Q: What does PBEsol on HSE06 geometries give for a Ge atom occupying an Al lattice site next to a Ti atom occupying an Al lattice site in AlN (charge -1, spin 1/2, about Cs symmetry, nucleus: Al with 4 N at 1.80 to 1.91 Å, 3.05 Å from the atom with the most spin, mean of 2 alike) (remark: the isotropic part lacks core polarization)?
A: The isotropic ²⁷Al hyperfine coupling a is -1.47 MHz and the axial ²⁷Al hyperfine coupling b (A∥ = a + 2b) is 0.48 MHz.